DFT-r2SCAN gives Sr$_{3}$Pd$_{3}$Cu [C2/m, No. 12] a worst-axis ρ$_{0λ}$ of 42.8 ×10⁻¹⁶ Ω m². DFT-r2SCAN predicts that Li$_{5}$IrO$_{6}$ [C2/m, No. 12] has a worst-axis ρ$_{0λ}$ of 62.7 ×10⁻¹⁶ Ω m² and a spin polarization of the current of 100 %. DFT-r2SCAN gives LaPd$_{2}$Al$_{2}$ [I4/mmm, No. 139] a worst-axis ρ$_{0λ}$ of 25.6 ×10⁻¹⁶ Ω m². DFT-r2SCAN gives ordered CuIn$_{1.5}$Ga$_{4.5}$ [Immm, No. 71] a worst-axis ρ$_{0λ}$ of 13.3 ×10⁻¹⁶ Ω m². DFT-r2SCAN gives Zr4CuN2 [Cmcm] a worst-axis ρ$_{0λ}$ of 30.0 ×10⁻¹⁶ Ω m². DFT-r2SCAN gives TmZnSn$_{2}$ [P4/nmm, No. 129] a worst-axis ρ$_{0λ}$ of 21.6 ×10⁻¹⁶ Ω m². DFT-r2SCAN predicts that Sr$_{5}$Au$_{2}$Ge$_{2}$ [Cmce, No. 64] has a worst-axis ρ$_{0λ}$ of 50.9 ×10⁻¹⁶ Ω m². DFT-r2SCAN gives Ca$_{3}$Au$_{4}$In$_{2}$Ga$_{2}$ [P$\bar{3}$m1, No. 164] a worst-axis ρ$_{0λ}$ of 18.6 ×10⁻¹⁶ Ω m².